[HSE06 (partly with r2SCAN force constants) + T-matrix and Boltzmann transport] wurtzite AlN (No. 186), B_Al center, BTE-RTA at 300 K, neutral defect density of 1e20 cm^-3 (remark: the same calculation in r2SCAN missed its lab check): phonon frequency (below which 50% of the heat is carried) = 4.3 THz, phonon mean free path (below which 50% of the heat is carried) = 420 nm
[r2SCAN+rVV10//rev-vdW-DF2] the reaction Si2H6* → SiH3SiH2* + H* on Mo/Si-terminated tetragonal MoSi2(110) (remark: not checked against measurements; an adsorbate has partly split): reaction energy (each species adsorbed separately) = -0.34 eV
[transition-state theory on PBE0-D3(BJ)] gas-phase reaction Ti(iPr)(NMe2)3 → TiH(NMe2)3 + propene (remark: not checked against measurements): log10 of the high-pressure rate constant in s⁻¹ (200 °C) = -4.0, log10 of the high-pressure rate constant in s⁻¹ (300 °C) = -1.0, log10 of the high-pressure rate constant in s⁻¹ (400 °C) = 1.0
[PBEsol on r2SCAN geometries] interstitial Na in PSG, P/Si = 0.125, charge q = +1, average of all cells (remark: not checked against measurements; the glass is a bond-switching model): barrier to migrate 10 Å from its lowest site = 0.87 eV
[r2SCAN+rVV10] (bis(trimethylsilyl)amido)diethylindium adsorbed on hydroxylated α-Al2O3(0001), with 15.3 bridging OH per nm², molecular adsorption, coverage 0.73 nm⁻² (remark: not checked against measurements): adsorption energy (negative if bound) = -1.57 eV
[RPBE//r2SCAN+rVV10] Si(100)-(2×1), with one H on each dimer atom, etch step (*Si)2(*SiH)SnF + HF(g) → (*Si)2SnF2 + *SiH2 (HF breaking the Sn-Si dimer bond; Sn in place of the reacting Si atom), 1.18 nm² cell (remark: r2SCAN+rVV10 missed its lab check on barriers): activation barrier (from the adsorbed state) = 1.30 eV, transition-state energy (relative to the separated reactants) = 1.06 eV, reverse barrier = 1.12 eV
[r2SCAN+rVV10] C2H2/H(1 ML, fcc)/Ru(0001), molecular adsorption, coverage 0.99 nm⁻² (remark: not checked against measurements; at best metastable, as a reacted form is lower in r2SCAN+rVV10; a bond of the surface opens): adsorption energy (negative if bound) = -1.58 eV
[DFT-HSE06] GeSi3 (No. 115), Na_Si center, ordered alloy, host site 2g (neighbors: 2 × Si, 2 × Ge, ⟨d⟩ = 2.38 Å) (remark: this method missed its lab check): transition level above valence band (+1/0) = 0.23 eV, transition level below conduction band (+1/0) = 0.70 eV
[transition-state theory on rev-vdW-DF2//r2SCAN+rVV10] clean W(110) surface, ZrCl4 adsorbed on a full inhibitor layer of (dimethylamino)trimethylsilane (bound by SiMe3(NMe2) → SiC5H14N* + ½ H2; 2.0 per nm²), less one molecule per cell,, slab cell with a surface area of 1.48 nm² (remark: not checked against measurements; with estimated vibrations): Arrhenius activation energy of molecular desorption (250 °C) = 3.45 eV, log10 of the rate constant of molecular desorption in s⁻¹ (150 °C) = -23.4, log10 of the rate constant of molecular desorption in s⁻¹ (250 °C) = -15.5, log10 of the rate constant of molecular desorption in s⁻¹ (350 °C) = -10.2
[DFT (LDA)] tetragonal (P42/nmc) ZrO2 with Sn on 6.25% of the cation sites and uncompensated vacancies on 3.12% of the O sites, stress-free, one quasi-random Zr30Sn2O62 cell (remark: the same calculation in r2SCAN+rVV10 missed its lab check): energy relative to the polar Pca21 phase = -8.0 meV per formula unit
[PBE0-D3(BJ)] gas-phase reaction GeF4(SMe2) → GeF4 + Me2S: Ge-S distance to the leaving ligand in the reactant = 2.535 Å, total Wiberg-Mayer bond order to the leaving ligand = 0.43, relaxed force constant of the bond that breaks = 48 N/m, Bader charge on the leaving ligand in the reactant = 0.22 e, electronic dissociation energy to unrelaxed fragments = 119 kJ/mol
[RPBE//rev-vdW-DF2] CH3CHCHC(CH3)O* → CH3CCHC(CH3)O* + H* on Co/Si-terminated CoSi(100) (remark: the top lies below the separated reactants or products): activation barrier from the adsorbed reactant = 0.75 eV, energy of the transition state relative to the gas-phase reactant = 0.07 eV
[ωB97M(2)//PBE0-D3(BJ)] gas-phase reaction Ru(CO)4(OH2) → Ru(CO)3(OH2) + CO (remark: this method missed its lab check): bond dissociation enthalpy at 298 K = 103.4 kJ/mol
[RPA@PBEsol//r2SCAN+rVV10] SiCl4 on H-terminated 4H-SiC(0001), all top-layer Si dangling bonds capped by H, molecular adsorption, coverage 1.02 nm⁻² (remark: not checked against measurements): adsorption energy (negative if bound) = -0.21 eV
[B2GP-PLYP-D3(BJ)//ωB97X-D3(BJ)] F⁻ production by DEA to gas-phase BiF3 with BiF2 as the neutral fragment (remark: not checked against measurements): thermochemical threshold energy at 0 K = 1.03 eV
[LC-ωPBE] an N dangling bond (backed by two Si and one Ga) near the interface of Si3N4 on the polar faces of GaN, 1.1 Å into the amorphous Si3N4 from interface 1, the Ga face, (0001), of GaN against Si3N4, total charge 0, reaction: N• + H2 → N-H + H (remark: one path at one site in one model; the released atom ends up bonded, not free; an end point may not be fully relaxed; more than one step, with one saddle converged; not checked against measurements): forward barrier = 0.17 eV